Calculated properties

* AlAsIn4Sb4 (R3m): HSE06 volume 32.5 Å³/atom
* HfO4Sn (Cmmm): HSE06 calculated band gap 4.17 eV
* N4TaTi2Zr (P2/m): PBEsol lowest optical phonon at the zone centre (negative if imaginary) 125.9 cm⁻¹
* AlAu3Pd4 (I4/mmm): r²SCAN+SOC calculated band gap 0.00 eV